[r2SCAN meta-GGA] wurtzite AgBr: density = 5.12 g/cm³, cohesive energy = 2.53 eV/atom [observed: AgBr (Fm-3m): cohesive energy = 2.5745 eV per atom (enthalpy of atomisation at 298.15 K); AgBr (cubic, Fm-3m): density = 6473 kg/m³ (293 K)]
[r2SCAN meta-GGA] ReAlSi (Fdd2): volume = 13.4 Å³ per atom
[r2SCAN meta-GGA] B4FeMnNi2 (No. 6): net magnetic moment = 0.00 μB per atom
[r2SCAN meta-GGA] H24Ni7Sr8 (No. 139) (remark: the magnetic order is undecided): net magnetic moment = 0.02 μB per atom
[rev-vdW-DF2] SbTe4 (R-3m): volume = 32.2 Å³ per atom
[r²SCAN+U] Li2FeAuO4 (P2/m): shear modulus = 44 GPa, Young's modulus = 115 GPa
[HSE06 hybrid DFT] AsBrCdHg (No. 10): calculated band gap = 1.67 eV
[Boltzmann equation in the hybrid HSE06] CdIr2Se4 (No. 227), temperature: 300, grain: 50: mean lattice thermal conductivity at 300 K by the Boltzmann equation in HSE06 = 18.78 W/(m K), lattice thermal conductivity in its worst direction at 300 K by the Boltzmann equation in HSE06 = 18.78 W/(m K), ratio of the best direction's lattice thermal conductivity to the worst's at 300 K by the Boltzmann equation in HSE06 = 1.00, mean width of the phonons, as a share of their frequency, at 300 K by the Boltzmann equation in HSE06 = 0.41 %, share of the lattice thermal conductivity that is tunnelling between modes at 300 K by the Boltzmann equation in HSE06 = 1.16 %, mean lattice thermal conductivity in HSE06 at 300 K in grains of 50 nm = 4.8 W/(m K)